AM05 predicts that NbPtCu4 (space group F-43m) has a formation energy per atom of -0.2 eV per atom.